DFT results

An ordered alloy formed by replacing 1 out of every 4 Al atoms with Y in aluminum nitride (space group P6$_{3}$mc) (wurtzite structure, neutral Al3YN4 cell of symmetry P3m1, Y fills whole (0001) planes, in tension along [0001], other stresses relaxed) was studied in r²SCAN (remark: the cell distorts with no load, and only one orientation of that was followed; a plane has slipped, so the cell is no longer wurtzite), where its length of the most stretched Al–N bond at 0% tensile strain equals 1.860 Å, its length of the most stretched Al–N bond at 1% tensile strain equals 1.870 Å, its length of the most stretched Al–N bond at 2.5% tensile strain equals 1.888 Å, its length of the most stretched Al–N bond at 5% tensile strain equals 1.921 Å, its length of the most stretched Al–N bond at 7.5% tensile strain equals 1.959 Å and its length of the most stretched Al–N bond at 10% tensile strain equals 2.004 Å.